Simulation summary

According to LDA, a parallel bilayer of H-MoTe2 sliding from AbA BcB to AbA CaC stacking (under a vertical pressure of 2 GPa, sites lettered from the bottom, anions in capitals) (remark: not checked against measurements) has a 2D elastic constant C11 of one layer of 96.5 N/m and a 2D elastic constant C12 of one layer of 20.2 N/m.
At the optB88-vdW//rev-vdW-DF2 level, C2H5* → C2H4* + H* on N/Ti-terminated TiN(100) (remark: the same calculation in rev-vdW-DF2 missed its lab check) shows an activation barrier from the adsorbed reactant of 1.21 eV.
At the HSE06 level, tetragonal Hf0.5Zr0.5O2:Ce (P42/nmc, Ce at 18.8% of cations) (stress-free, one quasi-random Hf13Zr13Ce6O64 cell) (remark: not checked against measurements; the tetragonal cell is distorted, and is tetragonal only on average) shows a calculated band gap (counting any defect levels) of 4.0 eV.
According to transition-state theory on rev-vdW-DF2//r2SCAN+rVV10, the reaction PH3(g) → PH2* + H* (dissociative adsorption; PH2 goes to the Si atom and H to the Ge atom) at the two atoms of one dimer (bare Si and bare Ge) on clean Si0.75Ge0.25(001)-(2×1) with ain-plane = a_Si (ε = −1.0%) (2.36 nm² cell) (remark: r2SCAN+rVV10 missed its lab check on barriers; one random arrangement of the alloy) has a log10 of the rate constant of crossing the barrier in s⁻¹ (from the adsorbed state, 800 °C) of 8.8 and a log10 of the rate constant of crossing the barrier in s⁻¹ (from the adsorbed state, 1000 °C) of 9.4.
According to PBEsol, hexagonal GaN [P63mc, no. 186] (wurtzite structure, in tension along [2-1-13], other stresses relaxed) has a true tensile stress (at 15% tensile strain) of 31.8 GPa, a true tensile stress (at 17.5% tensile strain) of 34.6 GPa, a true tensile stress (at 20% tensile strain) of 35.9 GPa, a true tensile stress (at 21.2% tensile strain) of 35.8 GPa, a true tensile stress (at 21.9% tensile strain) of 35.4 GPa and a true tensile stress (at 22.5% tensile strain) of 34.2 GPa.
At the transition-state theory on r2SCAN+rVV10 level, the reaction Ru(EtCp)2 → C14H17Ru* + H* (by C-H scission; Ru(EtCp)2 = bis(ethylcyclopentadienyl)ruthenium) at a full inhibitor layer of aniline (bound by aniline → C6H6N* + ½ H2; 2.6 per nm²) on bare Mo(110) (1.54 nm² cell, gas at 10 Pa) (remark: not checked against measurements; an unconfirmed saddle; with estimated vibrations) shows a Arrhenius activation energy of the reaction from the adsorbed state (250 °C) of 2.26 eV, a log10 of the prefactor of the reaction from the adsorbed state in s⁻¹ (250 °C) of 12.9, a log10 of the rate constant of the reaction from the adsorbed state in s⁻¹ (250 °C) of -8.9 and a log10 of the reaction probability per collision (250 °C) of -20.4.
At the PBEsol on r2SCAN+rVV10 geometries level, anatase-type TiO2 with Ti-site co-doping by 1 Ga and 1 Ta per 8 formula units (lowest arrangement found, stress-free, space group P-42m, the ideal anatase cell's axes a ≤ b) (remark: not checked against measurements) shows a mean Born effective charge of Ta along a of 5.98 e, a mean Born effective charge of Ta along b of 5.98 e, a mean Born effective charge of Ta along c of 6.99 e, a mean Born effective charge of O along a of -3.07 e, a mean Born effective charge of O along b of -3.07 e and a mean Born effective charge of O along c of -2.71 e.
At the r²SCAN level, a Zn atom (bonded to 4 O; to 5 O without the defect; 2.53 Å from the defect) at an O vacancy (charge 0; the missing O was bonded to 1 In, 1 Ga and 1 Zn; nearest metals Ga at 1.6 Å, In at 2.4 Å, Zn at 2.5 Å, Zn at 2.8 Å and In at 3.0 Å) in amorphous InGaZnO4 quenched at 270 K/ps (remark: such values missed their lab check; a learned potential made the glass; it may ionize in a larger cell) shows a quadrupole coupling C_Q of ⁶⁷Zn of 41.7 MHz and a field-gradient asymmetry η of 0.25.
According to HISS, Cr on the Al site in α-Al2O3 [R-3c, no. 167] (net spin 3 μB at charge 0 and 4 μB at charge -1) (remark: this method missed its lab check) has a transition level above valence band (0/-1) of 6.35 eV and a transition level below conduction band (0/-1) of 3.10 eV.
According to DD-PBE0 on HSE06 geometries, a vacant Ga site in zinc-blende GaP (charge -2, spin 1/2, about C3v symmetry) has a net spin on all the Ga atoms of 0.09 electrons and a net spin on all the P atoms of 0.91 electrons.
According to harmonic transition-state theory on rev-vdW-DF2, the reaction HMe-amd* → Me-amd* + H* on Si-terminated IrSi(011) (axes b < a < c) (HMe-amd: N,N'-dimethylacetamidine, Me-amd: N,N'-dimethylacetamidinate) (remark: this method missed its lab check on barriers) has a log10 of the forward rate constant in s⁻¹ (200 °C) of 7.0, a log10 of the forward rate constant in s⁻¹ (300 °C) of 8.1, a log10 of the forward rate constant in s⁻¹ (400 °C) of 8.9, a log10 of the backward rate constant in s⁻¹ (300 °C, per site at unit coverages) of 5.8 and a log10 of the reaction probability per collision from the gas (300 °C) of 0.0.
At the PBEsol at r2SCAN's lattice level, interstitial N in beta-Ga2O3 [C2/m] (charge +2, C1 symmetry, local vibrational mode: the 2nd highest of 2) (remark: its lab check passed, but had no case like this) shows a harmonic wavenumber of 957 cm-1.